Formula, Symmetry, Case, Theory, Remark, Result
interstitial H near the interface of HfO2 on Ge(001), -, "7.0 Å into the Ge from interface 1, the upper (001) face of Ge against HfO2, bonded to 2 Ge at charge +1, bonded to 1 Ge at charge -1, Fermi level at the VBM of Ge, against H2 molecules", r²SCAN, one site in one model; not checked against measurements, defect formation energy in charge state +1 1.39 eV; defect formation energy in charge state 0 1.65 eV; defect formation energy in charge state -1 1.72 eV
BH2/Ir(111) with 1.9 acac nm⁻² preadsorbed, -, "1.61 nm² cell, acac: acetylacetonate", optB88-vdW//rev-vdW-DF2, the same calculation in rev-vdW-DF2 missed its lab check on clean surfaces, E_form using BH3 gas and H2 gas as references -1.94 eV
Si monovacancy near the interface between Si2N2O and Si(001), -, "3.5 Å into the Si from interface 2, at a site bonded to 4 Si, Fermi level at the VBM of Si, against Si", HSE06, one site in one model; includes a wider rearrangement of the stack; the carrier is trapped on other atoms nearby; not checked against measurements, defect formation energy in charge state -1 3.39 eV
BH2 adsorbed on Mo(321) precovered with 1.8 acac per nm², -, "1.67 nm² cell, acac: acetylacetonate", optB88-vdW//rev-vdW-DF2, the same calculation in rev-vdW-DF2 missed its lab check on clean surfaces; the layer has a lower arrangement that the search missed, E_form using BH3 gas and H2 gas as references -2.58 eV
PF adspecies on the Al termination of Ni2Al3(10-11), -, -, r2SCAN+rVV10//rev-vdW-DF2, the same calculation in rev-vdW-DF2 missed its lab check, "formation energy E_f with respect to gaseous HF, PH3 and H2 -1.95 eV"
a-In-Ga-Zn-O (In:Ga:Zn = 5:1:6) containing an Cl_i defect, -, "at a site where it rests at charge -1 as a chloride ion, with Cl bonded to Zn at 2.45 Å, Zn at 2.53 Å, In at 2.63 Å, In at 2.75 Å, Fermi level at the conduction band minimum, against ½Cl2", DD-PBE0, a learned potential made the glass; not checked against measurements; one site in one model, formation energy in charge state -1 -0.41 eV
"adsorbed NiCl on NiSi(111) (mixed Ni/Si termination, CH3 precoverage 5.2 nm⁻²)", -, 1.16 nm² cell, rev-vdW-DF2, this method missed its lab check on clean surfaces, "E_form (ref. Ni(s), HCl(g), H2(g)) -1.15 eV; adsorption energy penalty vs. the clean surface (positive = weaker binding) 0.76 eV"
CH3CH(CH3)C(CH3)CH3 on Al/Ru-terminated RuAl(110), -, -, r2SCAN+rVV10//rev-vdW-DF2, "the same calculation in rev-vdW-DF2 missed its lab check; some starts fell apart, so it may be short-lived; the slab's lower magnetic state isn't used", E_form using CH4 gas and H2 gas as references 3.55 eV
Al(C2H5)I adsorbed on the Al/Cu-terminated (101) surface of θ-CuAl2, -, -, rev-vdW-DF2, this method missed its lab check, "ΔE_form (ref. Al(s), CH4(g), HI(g), H2(g)) -0.71 eV"
CHCHNCH adsorbed on Al-terminated NiAl(100), -, -, RPBE//rev-vdW-DF2, the same calculation in rev-vdW-DF2 missed its lab check, "formation energy E_f with respect to gaseous CH4, NH3 and H2 4.01 eV"
PF2 adsorbed on Co/Si-terminated CoSi2(110), -, -, r2SCAN+rVV10//rev-vdW-DF2, the same calculation in rev-vdW-DF2 missed its lab check, "formation energy E_f with respect to gaseous HF, PH3 and H2 -1.87 eV"
C interstitial near the 4H-SiC(11-20)/nitrided SiO2 interface, -, "0.9 Å into the 4H-SiC from interface 2, bonded to 1 O at charge +2, bonded to 1 N + 3 Si at charge -2, Fermi level at the VBM of 4H-SiC, against graphite", r²SCAN, one site in one model; not checked against measurements, defect formation energy in charge state +1 4.33 eV; defect formation energy in charge state 0 5.03 eV; defect formation energy in charge state -1 7.41 eV
CH2C(CH2)NH on Hf/N-terminated HfN(100), -, -, r2SCAN+rVV10//rev-vdW-DF2, the same calculation in rev-vdW-DF2 missed its lab check, "formation energy E_f with respect to gaseous CH4, NH3 and H2 1.50 eV"
Zr(C2H4)Br3 on aluminum-terminated D0₂₃-structured ZrAl3(110), -, -, RPBE//rev-vdW-DF2, the same calculation in rev-vdW-DF2 missed its lab check, "ΔE_form (ref. Zr(s), HBr(g), CH4(g), H2(g)) -3.28 eV"
N_O near the Al2O3/GaN(0001) interface, -, "1.1 Å into the amorphous Al2O3 from interface 2, the N face, (000-1), of GaN against Al2O3, at a site bonded to 3 Al, Fermi level at the VBM of GaN, against N2 molecules and O2 molecules", r²SCAN, one site in one model; not checked against measurements, defect formation energy in charge state +1 4.86 eV; defect formation energy in charge state 0 4.73 eV; defect formation energy in charge state -1 6.14 eV
vacancy on the Si site near the interface of the Hf0.5Zr0.5O2/SiO2 layers on Si(001), -, "1.7 Å into the Si from interface 1, the upper (001) face of Si against SiO2, at a site bonded to 4 Si, Fermi level at the VBM of Si, against Si", HSE06, one site in one model; includes a wider rearrangement of the stack; not checked against measurements, defect formation energy in charge state 0 2.99 eV; defect formation energy in charge state -1 4.33 eV
SiH2I adsorbed on Si-terminated TaSi2(10-12) precovered with 6.5 I per nm², -, 1.53 nm² cell, rev-vdW-DF2, "this method missed its lab check on clean surfaces; the surface itself rearranges; the layer rearranges into a higher form than its reference, and a lower one may exist; the search may have missed a lower arrangement of the layer", "formation energy E_f with respect to gaseous SiH4, HI and H2 -0.30 eV; adsorption energy penalty vs. the clean surface (positive = weaker binding) 1.47 eV"
GeO2/Ge(111) interface with a nearby oxygen vacancy, -, "2.3 Å into the amorphous GeO2 from interface 1, at a site bonded to 2 Ge, Fermi level at the VBM of Ge, against O2 molecules", HSE06, one site in one model; not checked against measurements, defect formation energy in charge state +2 4.31 eV; defect formation energy in charge state +1 3.84 eV; defect formation energy in charge state 0 2.94 eV
adsorbed CHCHCHC on the Mo–Si-terminated t-MoSi2(110) surface (t = tetragonal), -, -, r2SCAN+rVV10//rev-vdW-DF2, the same calculation in rev-vdW-DF2 missed its lab check, E_form using CH4 gas and H2 gas as references 4.27 eV
SiH3SiH2 on Si-terminated C54 TiSi2(111) with preadsorbed C6H6 (1.7 nm⁻²), -, 1.82 nm² cell, r2SCAN+rVV10//rev-vdW-DF2, the same calculation in rev-vdW-DF2 missed its lab check on clean surfaces, E_form using SiH4 gas and H2 gas as references -0.59 eV
F on O's site in amorphous In-Ga-Zn oxide (In:Ga:Zn = 1:4:1), -, "mean over sites, Fermi level at the conduction band minimum, against ½F2 and ½O2", DD-PBE0, a learned potential made the glass; not checked against measurements, formation energy in charge state +1 0.02 eV
interstitial O near the interface of amorphous Al2O3 on monolayer MoS2, -, "0.4 Å into the monolayer MoS2 from interface 1, bonded to 1 S at charge 0, bonded to 2 Al + 1 H at charge -2, Fermi level at the VBM of monolayer MoS2, against O2 molecules", HISS, one site in one model; includes a wider rearrangement of the stack; the defect moves or rebonds away from this site; not converged with the cell's size; not checked against measurements, defect formation energy in charge state 0 -0.33 eV
interstitial carbon near the 4H-SiC(0001)/Al2O3 interface, -, "1.7 Å into the amorphous Al2O3 from interface 2, the C face, (000-1), of 4H-SiC against Al2O3, bonded to 1 Al + 2 O at charge 0, bonded to 2 Al + 1 O at charge -4, Fermi level at the VBM of 4H-SiC, against graphite", HISS, one site in one model; includes a wider rearrangement of the stack; not converged with the cell's size; not checked against measurements, defect formation energy in charge state 0 2.49 eV
H adatom on Rh(211) at an hfac precoverage of 2.2×10¹⁴ cm⁻², -, "1.78 nm² cell, hfac: hexafluoroacetylacetonate", r2SCAN+rVV10//rev-vdW-DF2, the same calculation in rev-vdW-DF2 missed its lab check on clean surfaces; the layer rearranges into a lower form than its reference; the search may have missed a lower arrangement of the layer; the slab's lower magnetic state isn't used, E_form (ref. H2(g)) -0.55 eV
IrF adsorbed on Al/Ir-terminated IrAl(110) precovered with 15.6 Al per nm², -, 1.02 nm² cell, RPBE//rev-vdW-DF2, the same calculation in rev-vdW-DF2 missed its lab check on clean surfaces, "E_form (ref. Ir(s), HF(g), H2(g)) -0.90 eV; adsorption energy penalty vs. the clean surface (positive = weaker binding) -1.76 eV"
SiH2I adsorbed on Ni-terminated δ-Ni2Si(100) (axes b < a < c) precovered with 2.9 CH2CHCH2 per nm², -, 1.05 nm² cell, r2SCAN+rVV10//rev-vdW-DF2, the same calculation in rev-vdW-DF2 missed its lab check on clean surfaces, "formation energy E_f with respect to gaseous SiH4, HI and H2 -2.01 eV"
H interstitial defect in amorphous SnO2, -, "mean over sites, Fermi level at the conduction band minimum, against ½H2", HSE06, "a learned potential made the glass; not checked against measurements; some of its traps are shallow in r2SCAN, and may ionise in a larger cell", formation energy in charge state -1 0.20 eV
Ta(CH3O)4(NH3) adsorbed on the N-terminated (10-11) surface of ε-TaN, -, -, RPBE//rev-vdW-DF2, the same calculation in rev-vdW-DF2 missed its lab check, "formation energy (reference states: Ta(s), CH4(g), H2O(g), NH3(g), H2(g)) 0.18 eV"
In on Al's site near the interface of amorphous Al2O3 on amorphous InGa3Zn2O8, -, "0.1 Å into the amorphous InGa3Zn2O8 from interface 1, at a site bonded to 5 O, Fermi level at the VBM of amorphous InGa3Zn2O8, against tetragonal In and fcc Al", HISS, one site in one model; a hybrid's energy for a metal is a doubtful reference; not checked against measurements, defect formation energy in charge state 0 4.99 eV
O interstitial defect in amorphous Ga2O3, -, "at a site where it rests at charge 0 as a peroxide ion, with O bonded to Ga at 1.93 Å, Ga at 1.95 Å, and O bonded to Ga at 1.93 Å, Fermi level at the conduction band minimum, against ½O2", HSE06, "a learned potential made the glass; not checked against measurements, and a related check on crystals missed; a single hole may be bound too weakly; one site in one model; includes a lasting rearrangement of the glass", formation energy in charge state -1 -0.23 eV
orthorhombic iridium monosilicide (IrSi), No. 62, "neutral silicon vacancy defect (VSi), rich limits set by the pure elements or spontaneous vacancies, ignoring other compounds", r²SCAN, not checked against measurements, defect formation energy (Ir-rich) 2.06 eV; defect formation energy (Si-rich) 3.52 eV
interstitial O near the interface of ZrO2/SiO2 on Si(001), -, "0.2 Å into the amorphous SiO2 from interface 3, the second interface of SiO2 with ZrO2, bonded to 1 O + 2 Zr at charge 0, bonded to 2 Zr at charge -2, Fermi level at the VBM of Si, against O2 molecules", r²SCAN, one site in one model; not checked against measurements, defect formation energy in charge state 0 0.86 eV